DFT results

At the PET-OMat-S (machine-learned potential) level, the (110) surface of BPC2 (P2221) (14.3 Å film) shows a surface energy per unit area of 1.67 J/m^2. At the DFT (PBEsol) level, the (11-20) facet of Ge6SiC (#156) (9.5 Å thin film) shows a surface energy per unit area of 0.76 J/m^2. At the PW91 level, the (001) facet of rutile magnesium fluoride (7.5 Å thin film) (remark: doubtful: it includes the strain energy of another functional's geometry) shows a surface energy per unit area of 0.97 J/m^2. According to bond-order (force field), the (110) facet of zinc telluride (#216) (10.6 Å thin film) has a surface energy per unit area of 0.74 J/m^2. Experiment gives it a surface energy of 0.56 J/m² ((110) face, fracture energy, fracture experiments). According to DFT (PBE), the (11-20) facet of InAlPAs (#160) (4.1 Å thin film) (remark: doubtful: it includes the strain energy of another functional's geometry) has a surface energy per unit area of 0.52 J/m^2. At the DFT (PBEsol) level, the (10-10) facet of Ti2CN (#166) (3.5 Å thin film) shows a surface energy per unit area of 3.01 J/m^2. According to DFT (PBEsol), the (001) facet of D1a MoNi4 (5.3 Å thin film) has a surface energy per unit area of 2.99 J/m^2. At the r2SCAN meta-GGA level, the (11-20) surface of Zr2CN (R-3m) (8.2 Å film) shows a surface energy per unit area of 3.13 J/m^2.